Calculated properties

Compound; Space group; Theory; Result
monoclinic BeF4KNa; P2_1/m, no. 11; r²SCAN; "field gradient Vzz (K) -1.83 ×10²¹ V/m²; field gradient's asymmetry (K) 0.31; quadrupole coupling size (K) 2.67 MHz; highest NQR line (K) 1.36 MHz; field gradient Vzz (Na) -0.96 ×10²¹ V/m²; field gradient's asymmetry (Na) 0.57"
monoclinic As2BiTe3Y6; C2/m, no. 12; r2SCAN+rVV10; "field gradient Vzz (Bi) 6.27 ×10²¹ V/m²; field gradient's asymmetry (Bi) 0.63; quadrupole coupling size (Bi) 64.0 MHz; highest NQR line (Bi) 10.3 MHz; field gradient Vzz (As) -1.31 ×10²¹ V/m²; field gradient's asymmetry (As) 0.50"